DFT results

| crystal | space group | functional | result |
|---|---|---|---|
| LaPd2SbAs | #129 | r2SCAN | closest Pd–As contact distance 2.53 Å; closest Pd–Sb contact distance 2.63 Å; closest La–As contact distance 3.32 Å |
| Tl2Zn(H2P2O7)2·2H2O | #2 | r2SCAN | closest H–O contact distance 0.98 Å; closest P–O contact distance 1.50 Å; closest Zn–O contact distance 2.07 Å; closest Tl–O contact distance 2.81 Å |
| Ba2N2Te | #15 | r²SCAN+rVV10 | smallest nitrogen–nitrogen separation d_min 1.23 Å; closest Ba–N contact distance 2.70 Å; closest Ba–Te contact distance 3.42 Å |
| Ca2GaRuO6 | #14 | r2SCAN | closest Ru–O contact distance 1.95 Å; closest Ga–O contact distance 1.97 Å; closest Ca–O contact distance 2.32 Å |
| ZrTi2AuN | #123 | r2SCAN | closest Ti–N contact distance 2.06 Å; closest Zr–N contact distance 2.23 Å; closest Zr–Au contact distance 2.92 Å |
| InPuVCl6 | #163 | r²SCAN+U | closest V–Cl contact distance 2.51 Å; closest Pu–Cl contact distance 2.74 Å; closest In–Cl contact distance 3.18 Å |
| Ba6AmO8 | #225 | r2SCAN | closest Am–O contact distance 2.26 Å; closest Ba–O contact distance 2.72 Å |
| Sc2UO6 | #136 | r2SCAN | closest U–O contact distance 2.08 Å; closest Sc–O contact distance 2.10 Å |
| CuNiAuO4 | #74 | r²SCAN+U | closest Cu–O contact distance 1.97 Å; closest Au–O contact distance 2.03 Å; closest Ni–O contact distance 2.04 Å |
| C26H32N2 | #2 | r²SCAN+rVV10 | closest C–H contact distance 1.08 Å; smallest carbon–carbon separation d_min 1.37 Å; closest C–N contact distance 1.42 Å |
| Eu2Si | #62 | r2SCAN | closest Eu–Si contact distance 3.05 Å |
| Cs2LiCeI6 | Fm-3m | r²SCAN+U | closest Li–I contact distance 2.98 Å; closest Ce–I contact distance 3.12 Å; closest Cs–I contact distance 4.31 Å |
| YMgAu | #189 | r2SCAN | closest Mg–Au contact distance 2.77 Å; closest Y–Au contact distance 3.07 Å |
| TlYO3 | R-3 | r2SCAN | closest Tl–O contact distance 2.22 Å; closest Y–O contact distance 2.23 Å |
| Hf2Cu2Sn | Cmmm | r2SCAN | smallest copper–copper separation d_min 2.46 Å; closest Cu–Sn contact distance 2.61 Å; closest Hf–Cu contact distance 2.72 Å |
| Sr2PaH8 | #71 | r2SCAN | smallest hydrogen–hydrogen separation d_min 2.17 Å; closest Pa–H contact distance 2.25 Å; closest Sr–H contact distance 2.40 Å |